DFT results

According to DFT-PBEsol, Ga on Si's site in MnP-type NiSi (Pnma) (remark: not checked against measurements) has a hydrostatic strain-induced shift in formation energy at ΔV/V = -1.5% of 40 meV, a hydrostatic strain-induced shift in formation energy at ΔV/V = +1.5% of -39 meV, a change in defect formation energy at -2% biaxial strain in the (001) plane of 12 meV, a change in defect formation energy at +2% biaxial strain in the (001) plane of -46 meV, a strain-induced shift in formation energy, uniaxial stress along [100], ε = -1% of 13 meV and a strain-induced shift in formation energy, uniaxial stress along [100], ε = +1% of -15 meV.

At the rev-vdW-DF2 level, cyclo-CH(CH2CH3)CH2CH2CH2CH2 adsorbed on Ru(10-11) (remark: this method missed its lab check) shows an Ead (negative = bound) of -0.92 eV and a formation energy w.r.t. CH4(g) + H2(g) of 3.72 eV.